First-principles data

YAgPuS4 in Imma; r²SCAN+rVV10; nearest-neighbour Ag–S distance: 2.57 Å; nearest-neighbour Pu–S distance: 2.68 Å; nearest-neighbour Y–S distance: 2.72 Å
NdTiGe in P4/nmm; r2SCAN; nearest-neighbour Ti–Ge distance: 2.73 Å; nearest-neighbour Nd–Ge distance: 3.08 Å
TaRhGe in P-6m2; r2SCAN; nearest-neighbour Rh–Ge distance: 2.47 Å; nearest-neighbour Ta–Rh distance: 2.86 Å
monoclinic Sr8Zn2Ga in C2/m; r2SCAN; nearest-neighbour Sr–Zn distance: 3.22 Å; nearest-neighbour Sr–Ga distance: 3.38 Å
rhombohedral UHI2 in R3m; r²SCAN+rVV10; nearest-neighbour U–H distance: 2.37 Å; nearest-neighbour U–I distance: 3.21 Å
monoclinic Y2Cu7Zn3 in P2/m; r2SCAN; closest Cu–Cu contact distance: 2.50 Å; nearest-neighbour Cu–Zn distance: 2.50 Å; nearest-neighbour Y–Cu distance: 2.87 Å
orthorhombic ZnFeSiO4 in Cmcm; r²SCAN+U; nearest-neighbour Si–O distance: 1.63 Å; nearest-neighbour Zn–O distance: 1.92 Å; nearest-neighbour Fe–O distance: 2.07 Å
monoclinic CsTl2Br8 in C2/m; r²SCAN+rVV10; nearest-neighbour Tl–Br distance: 2.56 Å; nearest-neighbour Cs–Br distance: 3.71 Å
tetragonal Mg2AuGe in P4/mmm; r2SCAN; nearest-neighbour Mg–Au distance: 2.82 Å; nearest-neighbour Mg–Ge distance: 2.93 Å
Mg2GaCrN4 in Pmn21; r2SCAN; nearest-neighbour Cr–N distance: 1.77 Å; nearest-neighbour Ga–N distance: 1.93 Å; nearest-neighbour Mg–N distance: 2.04 Å
tetragonal Hf2SiAs3 in P-4m2; r2SCAN; nearest-neighbour Si–As distance: 2.58 Å; nearest-neighbour Hf–As distance: 2.76 Å
Mn2PdO6 in P-31m; r²SCAN+U+rVV10; nearest-neighbour Mn–O distance: 1.91 Å; nearest-neighbour Pd–O distance: 2.00 Å
Mg6ZnGa in I4/mmm; r2SCAN; nearest-neighbour Mg–Ga distance: 2.88 Å; nearest-neighbour Mg–Zn distance: 2.88 Å; closest Mg–Mg contact distance: 3.11 Å
monoclinic BaCaLa2Se4 in P2/m; r²SCAN+rVV10; nearest-neighbour La–Se distance: 3.00 Å; nearest-neighbour Ca–Se distance: 3.04 Å; nearest-neighbour Ba–Se distance: 3.16 Å
tetragonal Y2CoNi3Ga4 in P-4m2; r2SCAN; nearest-neighbour Ni–Ga distance: 2.34 Å; nearest-neighbour Co–Ga distance: 2.37 Å; nearest-neighbour Y–Co distance: 3.08 Å
orthorhombic Ra3PuSe7 in Imm2; r²SCAN+rVV10; closest Se–Se contact distance: 2.38 Å; nearest-neighbour Pu–Se distance: 2.90 Å; nearest-neighbour Ra–Se distance: 3.31 Å
monoclinic Ba3In4Ge2 in C2/m; r2SCAN; nearest-neighbour In–Ge distance: 2.70 Å; nearest-neighbour Ba–In distance: 3.51 Å; nearest-neighbour Ba–Ge distance: 3.55 Å
tetragonal YMgRh4Al2 in P4/mmm; r2SCAN; nearest-neighbour Mg–Rh distance: 2.65 Å; nearest-neighbour Rh–Al distance: 2.65 Å; nearest-neighbour Y–Rh distance: 2.75 Å
rhombohedral Tl3UPu3Te8 in R-3m; r²SCAN+rVV10; nearest-neighbour U–Te distance: 3.09 Å; nearest-neighbour Pu–Te distance: 3.13 Å; nearest-neighbour Tl–Te distance: 3.43 Å
orthorhombic ScCrO4 in C2221; r²SCAN+U; nearest-neighbour Cr–O distance: 1.65 Å; nearest-neighbour Sc–O distance: 2.10 Å
hexagonal Y3IrPd2Al3 in P-62m; r2SCAN; nearest-neighbour Ir–Al distance: 2.63 Å; nearest-neighbour Pd–Al distance: 2.78 Å; nearest-neighbour Y–Ir distance: 2.89 Å
trigonal TlGaZrCl6 in P-31c; r²SCAN+rVV10; nearest-neighbour Zr–Cl distance: 2.48 Å; nearest-neighbour Ga–Cl distance: 2.93 Å; nearest-neighbour Tl–Cl distance: 3.14 Å
rhombohedral C18H6Ca3O12 in R-3; r²SCAN+rVV10; nearest-neighbour H–C distance: 1.08 Å; nearest-neighbour C–O distance: 1.25 Å; closest C–C contact distance: 1.39 Å; nearest-neighbour Ca–O distance: 2.24 Å
monoclinic Pr2(C2O4)3·6H2O in P21/c; r²SCAN+rVV10; nearest-neighbour H–O distance: 0.98 Å; nearest-neighbour C–O distance: 1.24 Å; nearest-neighbour Pr–O distance: 2.44 Å